FePtF6 (P-1, No. 2) was studied in r2SCAN, where its formation enthalpy equals -1.95 eV/atom.
double perovskite La2CoFeO6 (P21/c, No. 14) was studied in r2SCAN, where its formation enthalpy equals -2.64 eV/atom.
Tl2CuNbS4 (Fddd, No. 70) was studied in r2SCAN+rVV10, where its calculated density equals 5.68 g/cm³, its decomposition energy (negative if stable) equals 7 meV/atom and its atomization energy per atom equals 4.24 eV/atom.
Within r2SCAN+rVV10, CsCo2As2 (I4/mmm, No. 139) is found to have an atomic volume of 21.0 Å^3/atom.
Within r2SCAN, double perovskite Sr2CuIrO6 is found to have a formation enthalpy of -1.81 eV/atom.
Within r2SCAN, Pd2AuSn6 (Immm, No. 71) is found to have a magnetization M of 0.00 μB/atom.
Within r2SCAN, FeNi3Be4 (P4/mmm, No. 123) is found to have a magnetization M of 0.00 μB/atom.
Within PBE, KThBe2As3 (I4mm, No. 107) is found to have a calculated density of 5.64 g/cm³, a decomposition energy (negative if stable) of 83 meV/atom, an atomization energy per atom of 3.92 eV/atom and a D(EF) of 0.19 per eV per atom.
Pb3(CO3)2(OH)2 (C2, No. 5) was studied in r2SCAN+rVV10, where its calculated density equals 7.05 g/cm³, its decomposition energy (negative if stable) equals -16 meV/atom and its atomization energy per atom equals 4.91 eV/atom.
RbScCr4Te8 (C2/m, No. 12) was studied in r2SCAN (remark: the magnetic order is undecided), where its largest local moment equals 3.22 Bohr magnetons, its spontaneous magnetization equals 0.00 T and its energy of the lowest non-ferromagnetic order relative to the ferromagnetic state equals -1 meV per magnetic atom.
LiEu3N2 (P-6m2, No. 187) was studied in r2SCAN, where its calculated density equals 6.08 g/cm³, its decomposition energy (negative if stable) equals 17 meV/atom, its atomization energy per atom equals 3.80 eV/atom and its D(EF) equals 1.12 per eV per atom.
Within r2SCAN+rVV10, EuInBS3 (P-6, No. 174) is found to have a formation enthalpy of -1.01 eV/atom.